Crystal; Space group; Case; Theory; Remark; Result
gaseous GaCl(NH2)2; -; name: diamidochlorogallium; binary-encounter-Bethe (BEB) theory on Hartree-Fock orbitals with an ωB97M-V threshold; not checked against measurements; "electron-impact ionisation rate coefficient for Maxwellian electrons at kT = 2 eV 2.4e-16 m³/s; electron-impact ionisation rate coefficient for Maxwellian electrons at kT = 3 eV 2e-15 m³/s; electron-impact ionisation rate coefficient for Maxwellian electrons at kT = 5 eV 1.4e-14 m³/s; electron-impact ionisation rate coefficient for Maxwellian electrons at kT = 10 eV 7.3e-14 m³/s"
H₂O precursor or reactant on an unpassivated β-Mo₂N(001) surface; -; coverage 0.69 per nm², intact; r2SCAN+rVV10; "this method missed its lab check; the surface is metastable, as it has a lower form"; adsorption energy, negative when adsorption is favourable -0.88 eV
wurtzite BeO; -; Mg substitutional on Be (MgBe), neutral, 1e20 defects/cm³; r2SCAN + T-matrix and Boltzmann transport; this method missed its lab check; "mean rate of pure mass-difference scattering of phonons by defects at 3 THz 0.16 ns⁻¹; mean rate of pure mass-difference scattering of phonons by defects at 4 THz 0.56 ns⁻¹; mean rate of pure mass-difference scattering of phonons by defects at 6 THz 4.3 ns⁻¹; mean rate of pure mass-difference scattering of phonons by defects at 8 THz 27 ns⁻¹; mean rate of pure mass-difference scattering of phonons by defects at 12 THz 46 ns⁻¹; mean rate of pure mass-difference scattering of phonons by defects at 16 THz 71 ns⁻¹"
clean (110) surface of NiAl; -; N atom (bonded to 3 H, and to Al of the surface) of intact adsorbed NH3, coverage 1.08 per nm²; r2SCAN ΔSCF on r2SCAN+rVV10 geometries; not checked against measurements; "shift in N 1s core ionisation energy (binding energy plus adsorbate-free surface work function) relative to nitrogen attached to 3 H in NH₃ gas -0.07 eV; initial-state N 1s binding energy shift (vs. N bound to 3 H in gaseous NH₃, work function of the adsorbate-free surface added) 3.12 eV; relaxation contribution to the N 1s chemical shift relative to N bonded to 3 H in the free NH₃ molecule, after addition of the adsorbate-free substrate's work function -3.19 eV"
gas-phase dissociative electron attachment e⁻ + nPr → C2H5 + CH2⁻; -; parent molecule: propyl radical; PBE0-D3(BJ)//ωB97X-D3(BJ); not checked against measurements; minimum energy thermochemically required for the reaction at 0 K 3.60 eV
Mg and Ta co-doped wurtzite AlN (25% and 12.5% of cation sites, respectively); -; (0001) film at 0% biaxial strain, one quasi-random Al30Mg12Ta6N48 cell; r2SCAN+rVV10; this method missed its lab check; "ε∞ perpendicular to c 4.75; high-frequency dielectric constant parallel to the c axis 5.10"
α-Al₂O₃; No. 167; Si substitutional on Al (SiAl), charge -1, no free-carrier scattering, 1e20 defects/cm³, averaged over directions; HSE06 (partly with r2SCAN force constants) + T-matrix and Boltzmann transport; the same calculation in r2SCAN missed its lab check on dopants that give free carriers; lattice thermal conductivity at 300 K with defect scattering from the mass difference only 37.3 W/(m K)
a free-standing (-101) film of 10 cation layers cut from monoclinic (P21/c) HfO2; -; bare; one-shot HSE06 on r2SCAN+rVV10 orbitals and geometries; "not checked against measurements; the k-mesh can miss a band edge"; χ (bulk CBM, two-surface average) 1.98 eV
CH₃-terminated α-cristobalite SiO₂(101) (4.9 Si-CH₃/nm²); -; "O atom (in O3; bonded to 2 O) of reacted O3 (turned into CH3O3 (with CH3 from the slab, on Si)), coverage 0.61 per nm²"; HSE06 ΔSCF on r2SCAN+rVV10 geometries; "its lab check passed, but had no case like this; other products may be lower; less sure, as electrons probably drifted into a level that the hole pulls down"; "binding energy Eb of the oxygen 1s level with respect to the vacuum level of the surface without adsorbates (calibrated to one measured line) 540.16 eV; O 1s BE shift from the substrate signal 3.41 eV"
cubic CoSi₂; No. 225; slip by 1/2[11̄0] on the (111) plane, between atomic planes 1.57 Å apart, under 2% tensile biaxial strain in the plane; PBEsol on r2SCAN geometries; not checked against measurements; unstable stacking energy, atoms relaxed laterally as well as along the fault normal 1287 mJ/m²
cubic RuAl; No. 221; substitutional Fe on the Ru sublattice at an anti-phase boundary on (112), with a shift of 1/2[11-1], after sliding sideways from the ideal structure; DFT-r2SCAN; -; "m_Fe at the fault-plane nearest site 2.81 μB; m_Fe away from the fault (bulk-like site) 2.78 μB"
monoclinic (P21/c) ZrO2 with Nb on 12.5% of the cation sites and compensating vacancies on 3.12% of the cation sites; -; stress-free, one quasi-random Zr27Nb4O64 cell; HSE06 on r2SCAN+rVV10 geometries; not checked against measurements; theoretical energy band gap (counting any defect levels) 4.61 eV
a free-standing (111) film of 5 cation layers cut from cubic P-43m ZrO2; -; at +3% biaxial strain, bare, held to its symmetry; one-shot HSE06 on r2SCAN+rVV10 orbitals and geometries; "not checked against measurements; keeps its phase only while its symmetry is held; the k-mesh can miss a band edge"; "electron affinity of the P+ face measured from the bulk EC 2.37 eV; electron affinity of the P− face measured from the bulk EC 2.28 eV"
cubic C; No. 227; tin on the carbon site at the undissociated 60° dislocation, Burgers vector 1/2⟨110⟩, line along ⟨110⟩, glide plane (111), core structure: glide set, with a 5/7 ring and its core atoms paired along the line, one defect per 10.1 Å of line; dielectric-dependent r2SCAN hybrid on r2SCAN geometries; the same calculation in r2SCAN missed its lab check in Si; defect–dislocation binding energy for q = 0, positive for attraction 7.94 eV
SiH₃SiHSiH₃ adsorbed on Si-terminated PtSi(011) (axes b < a < c); -; -; rev-vdW-DF2; -; "shortest Si-Si bond length at the adsorbate/surface interface 2.35 Å; r_max(Si–H), adsorbate-internal bonds 1.50 Å; silicon–silicon bond length in the adsorbate 2.35 Å"
AlH₂(N(CH₃)₂)* → AlH₂* + N(CH₃)₂* on the Al-terminated Al₃Ti(110) surface; -; -; RPBE//rev-vdW-DF2; this method puts whole depositions too far uphill; reaction energy E_rxn, non-interacting separate adsorbates 0.27 eV
clean (111) surface of copper; -; "reaction RuO4 → RuO3* + O* at a full inhibitor layer of ethanethiol (bound by EtSH → C2H5S* + ½ H2; 6.1 per nm²), less one molecule per cell,, 1.48 nm² cell, gas at 10 Pa"; transition-state theory on rev-vdW-DF2//r2SCAN+rVV10; "not checked against measurements; from a constrained structure, not a true saddle; with estimated vibrations"; "Arrhenius activation energy of the surface reaction starting from the adsorbed state at 250 °C 0.87 eV; base-10 logarithm of the unimolecular rate constant from the adsorbed state in s⁻¹ at 250 °C 4.8; log10 of the rate constant of the reverse reaction in s⁻¹ at 250 °C 11.5; log10 of the forward rate per site in s⁻¹ at 250 °C, ignoring the reverse reaction 4.1"
OH-terminated amorphous TiO₂ (4.1 OH nm⁻²); -; "HfCl4 adsorbed on a full inhibitor layer of 3-hexyne (bound by hexyne + H* → C6H11*; 2.7 per nm²), less one molecule per cell,, 1.46 nm² cell"; transition-state theory on rev-vdW-DF2//r2SCAN+rVV10; "not checked against measurements; one patch of a glass that a learned potential made; with estimated vibrations"; "molecular desorption activation energy from the local Arrhenius slope at 250 °C 1.92 eV; log10 k_des (k_des in s⁻¹) for desorption of the intact molecule at 150 °C -6.0; log10 k_des (k_des in s⁻¹) for desorption of the intact molecule at 250 °C -1.6; log10 k_des (k_des in s⁻¹) for desorption of the intact molecule at 350 °C 1.3"
beta-Si₃N₄; No. 176; O interstitial (Oᵢ), charge +1, spin 1/2, about C1 symmetry, nucleus: O with 1 N at 1.30 Å and 1 Si at 1.66 Å, part of the defect, 1.3 Å from the atom with the most spin; r2SCAN on HSE06 geometries; in a test radical the isotropic part was over 25% off the all-electron value; "Fermi contact hyperfine coupling a_iso of ¹⁷O -63.6 MHz; ¹⁷O anisotropic hfi parameter (A∥ − a)/2 -38.8 MHz"
sulfur-substituted Zn₀.₆₇Mg₀.₃₃O in the wurtzite structure at an anion-site concentration of 2.08%; -; stress-free, one quasi-random Zn32Mg16O47S cell, single domain; DFT-r2SCAN; the same calculation in r2SCAN+rVV10 missed its lab check; "d33 piezoelectric coefficient 14.1 pm/V; d31 piezoelectric coefficient -6.5 pm/V; d15 piezoelectric coefficient -10.5 pm/V; d33,f (clamped film, along c) 7.21 pm/V"
gaseous tfac; -; name: the neutral radical of the trifluoroacetylacetonato ligand; PBE0-D3(BJ)//ωB97X-D3(BJ); this method's mean absolute error is over its lab check's limit; adiabatic electron affinity 3.40 eV
(110) face of Mo carrying half a monolayer of O adatoms in threefold hollows with 2×1 periodicity, following adsorptive uptake of 7.2 F per nm²; -; removal of one surface atom as Mo(g), 1.12 nm² cell; RPBE//r2SCAN+rVV10; "not checked against measurements; a rebuilt layer, which a real surface needn't reach; an upper bound"; energy of removal at the most favourable site found, using surface ligands where any are needed 6.20 eV
P42/nmc tetragonal HfO₂ containing 12.5% cerium on the metal sites; -; clamped to the polar phase's (111) plane at +2% biaxial strain, in its own lowest orientation, one quasi-random Hf28Ce4O64 cell; r2SCAN+rVV10; "not checked against measurements; the tetragonal cell is distorted, and is tetragonal only on average"; "short lattice constant of the pseudocubic cell 5.125 Å; intermediate axis length of the pseudocubic unit cell 5.152 Å; length of the longest pseudocubic cell edge 5.246 Å"
gaseous AlCl3(CO); -; name: carbonyltrichloroaluminium; ωB97X-D3(BJ); -; "ZPVE 0.337 eV; lowest vibrational frequency in the harmonic approximation 59 cm-1; highest harmonic frequency 2328 cm-1"